Computed values

Crystal  System  Functional  Remark  Result
SH/H-terminated Ge(100)-(2×1) (one of each per dimer, all SH on the same side of the dimer row)  band of the S-H stretch of SH bonded to Ge (mixed with the S-H stretch of weakly hydrogen-bonded SH bonded to Ge; 2 modes per cell) at the reacting site before the step S-H* + Hf(NMe2)4 → S-Hf(NMe2)3* + HNMe2, 1.3 nm² cell  r2SCAN+rVV10  -  harmonic wavenumber (intensity-weighted mean) 2628 cm-1; harmonic wavenumber with D in place of H 1887 cm-1
amorphous SiO2 slab bearing 4.1 OH per square nanometer of surface  band of the bend of OH bonded to Si (mixed with the Si-O stretch of OH bonded to Si; the lower in wavenumber of 2 such; 3 modes per cell) at the reacting site after the step O-H* + HfCl4 → O-HfCl3* + HCl, 1.5 nm² cell  rev-vdW-DF2  such values missed their lab check in r2SCAN+rVV10; one small patch, and a learned potential made the glass; the product may have lower forms  harmonic wavenumber (intensity-weighted mean) 864 cm-1
bare Si(001)-2×1  band of the Si-O stretch of OH bonded to Si (mixed with the motion of the slab's own bonds; bend of OH bonded to Si; one mode per cell) at the reacting site after the step H2O(g) → OH* + H* (at the two atoms of one dimer (bare Si and bare Si)), 2.4 nm² cell  rev-vdW-DF2  the product may have lower forms  harmonic wavenumber 856 cm-1
hydroxylated m-HfO2(-111) (2.3 terminal OH and 2.3 μ-OH per nm²)  band of the antisymmetric Hf-O stretch of O bonded to two Hf and Mo (one mode per cell) at the reacting site before the step O-MoF5* + H2O → O-MoF4(OH)* + HF (earlier: MoF6 binds at O-H and loses F as HF), 1.3 nm² cell  DFT-PBEsol  such values missed their lab check in r2SCAN+rVV10; other bonds also changed, which the equation doesn't show  harmonic wavenumber 602 cm-1